ZnO (zinc oxide) (space group Cmmm) was studied in r²SCAN, where its formation energy per atom equals -1.5 eV atom⁻¹. In the lab, ZnO (zincite, P63mc) shows a formation enthalpy of -348.28 kJ/mol (298 K).
Within r²SCAN, RbScO2 (space group Pna21) is found to have a formation energy per atom of -2.9 eV atom⁻¹.
Within r²SCAN, In2Be3Si6O18 (space group P6/mcc) is found to have a formation energy per atom of -2.8 eV atom⁻¹.
Within HSE06, Sm2BaO4 (space group Pnma) is found to have a formation energy per atom of -3.3 eV atom⁻¹.
MoSi2O7 (space group Cc) was studied in r²SCAN, where its formation energy per atom equals -2.6 eV atom⁻¹.
Within r²SCAN, Ta8KC8 (space group I4/mmm) is found to have a formation energy per atom of -0.5 eV atom⁻¹.
Sb3(AsN2)(N3)8 (space group P-1) was studied in r2SCAN+rVV10, where its formation energy per atom equals 0.6 eV atom⁻¹.
Within r²SCAN, NiZnSn (space group F-43m) is found to have a formation energy per atom of -0.2 eV atom⁻¹.
Within r2SCAN+rVV10, CuInSe2 (space group P2/m) is found to have a formation energy per atom of -0.4 eV atom⁻¹. In experiments on CuInSe2 (I-42d), the formation enthalpy is -200 kJ/mol.
WTa2Sb (space group P4/nmm) was studied in r²SCAN, where its formation energy per atom equals -0.1 eV atom⁻¹.
Zr3SiO8 (space group I-42m) was studied in r²SCAN, where its formation energy per atom equals -3.5 eV atom⁻¹.
Ca27HgC27Se8 (space group P-6m2) was studied in B3LYP, where its formation energy per atom equals -0.7 eV atom⁻¹.
La11Cr4ThN20 (space group C2) was studied in r²SCAN, where its formation energy per atom equals -1.4 eV atom⁻¹.
Within r²SCAN, Li2MgAl2S5 (space group P21) is found to have a formation energy per atom of -1.5 eV atom⁻¹.
Within r2SCAN+rVV10, GeSe (germanium selenide) (space group Cmcm) is found to have a formation energy per atom of -0.2 eV atom⁻¹. Experimentally, GeSe (Pnma) has a formation enthalpy of -50.3 kJ/mol (298.15 K).
Ti8As2S9 (space group C2/m) was studied in r²SCAN, where its formation energy per atom equals -1.5 eV atom⁻¹.